Computed values

Crystal  Symmetry  Case  Theory  Surface energy per unit area [J m-2]
Ir$_{3}$B$_{2}$ (iridium boride)  Imma  (011) face, terminated by half a layer of Ir over IrB  DFT-r2SCAN  2.69
Sc$_{2}$Zr$_{2}$O$_{7}$ (scandium zirconium oxide)  C2/m  (111) face, terminated by O over O and Sc  DFT-r2SCAN  0.91
GaAlTeO$_{6}$(100) slab  P4$_{2}$nm  terminated by 3 O over GaAlTe  DFT-r2SCAN  1.54
orthorhombic La-4310(010) slab  Cmce  terminated by O over La  DFT-r2SCAN  1.00
SVPO (Ag$_{2}$VO$_{2}$(PO$_{4}$))  C2/m  (201) face, terminated by 2 Ag over O  DFT-r2SCAN  0.30
Sc$_{4}$GeS$_{3}$(100) slab  I4/mmm  terminated by Sc$_{4}$GeS$_{3}$ over Sc$_{4}$GeS$_{3}$  DFT-r2SCAN  0.68
In$_{3}$TeSe$_{3}$(0001) slab  R-3  terminated by 3 Se over 3 In  r2SCAN+rVV10  0.15
half-Heusler ScAuSn(110) slab  F-43m  terminated by ScAuSn over ScAuSn  DFT-r2SCAN  1.44